Calculated properties

Cd3 In2 Se6(10-10) surface in R3, no. 146 / r²SCAN+rVV10 / specific surface energy 0.5 J m⁻²
YbF2 in P42/mnm / r2SCAN / crystal density 6.92 g/cm3 / E_compound − E_competing phases 103 meV/atom / cohesive energy per atom 5.18 eV per atom [experiment: YbF2 (Fm-3m): density = 7.985 g/cm³ (293 K)]
Si3 Y4 in I-43d, no. 220 / r2SCAN / magnetization M 0.0 μ_B/atom
Ag6 Zn7 in R-3m, no. 166 / r2SCAN / shear modulus μ 36 GPa / Young's modulus 96 GPa
Mg3 Th1 in P63/mmc, no. 194 / r2SCAN / calculated band gap 0.0 eV
MgCdSi2P4 in I-4 / r²SCAN+rVV10 / formation energy per atom -0.4 eV per atom
K3MnO3 in P21/c / Boltzmann equation in r²SCAN (remark: without scattering by spins) / κ_L,max/κ_L,min (r2SCAN, 300 K) 1.57 / lattice thermal conductivity along the least conductive direction at 300 K (r2SCAN) 1.36 W m⁻¹ K⁻¹ / Tr(κ_L)/3 at 300 K from DFT (r2SCAN) and the Boltzmann transport equation 1.63 W m⁻¹ K⁻¹
In1 N2 Y1 in Pmma, no. 51 / a thermal average over PBEsol's bands (fitted to HSE06's) / m*_cond (electrons, HSE06 bands) 0.227 mₑ